Within r2SCAN+U, La2Mo3O12 [C2/c] is found to have a G of 29 GPa and an E of 74 GPa.

Within OFR2, rhombohedral Hf4N3 [R3m, no. 160] (remark: the magnetic order is undecided) is found to have a magnetic moment of 0.09 Bohr magnetons per atom.

Within r²SCAN, the (010) surface of Ba2Nb2O7 [Cmc21] is found to have an ionisation energy of 6.96 eV.

Within r2SCAN+rVV10, the (0001) surface of rhombohedral LiSbTe2 [R-3m, no. 166] is found to have a surface energy γ of 0.35 J/m2.

The (10-1) surface of KVOF4 [P21/c] was studied in r²SCAN, where its surface energy γ equals 0.16 J/m2.

Within r2SCAN+rVV10, monoclinic Sn2CuAs3 [Cc, no. 9] is found to have a γ (most stable face and termination) of 0.73 J/m2 and a work function Φ for the most stable facet and termination of 4.53 eV.

Within r²SCAN, a neutral O vacancy in GaSiO3 [P-31m] (O-rich) is found to have a formation energy of 5.99 eV.

double perovskite TiMgLa2O6 was studied in r2SCAN+U, where its ΔEf equals -3.62 eV/atom.

trigonal Sn2La4I3 [P-3m1, no. 164] was studied in optB86b-vdW, where its calculated band gap equals 0.00 eV.

monoclinic ZrCu2Rb2S4 [C2/m, no. 12] was studied in r2SCAN+rVV10, where its calculated lowest direct bandgap equals 0.11 eV.

Interstitial B in Ag2CuSbTe4 [I-42m] was studied in r2SCAN+rVV10 (remark: with the framework broken), where its E_bind (single B interstitial) equals -1.59 eV.

The (110) surface of tetragonal Ga2SiTe [I-42d, no. 122] was studied in the study of adsorption in HSE06+D4 (starting from r2SCAN+rVV10's structures), where its HSE06-D4 Ead of O equals -0.13 eV, its HSE06-D4 Ead of S equals -0.64 eV and its E_ads(O) − E_ads(S) (HSE06+D4) equals 0.509 eV.

Sr7Zr8Sb(BO3)16 [P-1] was studied in GGA-PBEsol, where its incompressibility equals 105 GPa.

In experiments on BaO (Fm-3m), the ionisation energy is 5 eV (photoemission threshold). The (100) surface of rock-salt BaO [Fm-3m] was studied in GGA-PBEsol, where its ionisation energy equals 3.16 eV.

Y5Ir2O12 [C2/m] was studied in r²SCAN, where its G equals 70 GPa and its E equals 185 GPa.

Experimentally, Ni3Si (Pm-3m) has a Young's modulus of 139.3 GPa. Within r²SCAN, cubic Ni3Si [Pm-3m, no. 221] is found to have a G of 117 GPa and an E of 302 GPa.

Within r²SCAN, Sc4InN3 [P63/mmc] (anion: N) is found to have a reaction energy for hydrolysis to NH3 of -3.35 eV per H₂O.

The (112) surface of orthorhombic Au6Cu5 [Immm, no. 71] was studied in RPBE, where its surface energy γ equals 0.75 J/m2.

Within r²SCAN, MgB2C2 [Cmce] is found to have a ΔEf of -0.23 eV/atom.

The (111) surface of monoclinic Ni3BaAs2 [C2/m, no. 12] (no spin) was studied in r²SCAN, where its surface energy γ equals 0.82 J/m2.

Within r²SCAN, hexagonal MnPuGe [P63/mmc, no. 194] is found to have a ΔEf of -0.55 eV/atom.

tetragonal BaHI [P4/nmm, no. 129] was studied in r2SCAN+U ΔSCF, scaled to measurement, where its estimated position of the lowest-energy 4f–5d absorption of trivalent cerium equals 3.20 eV.

rhombohedral WScN3 [R3c, no. 161] was studied in r²SCAN, where its magnetic moment equals 0.00 Bohr magnetons per atom.

The (112) surface of Hf3Ni7Si4 [C2/m] was studied in RPBE, where its hydrogen adsorption energy calculated with the RPBE functional equals -0.64 eV.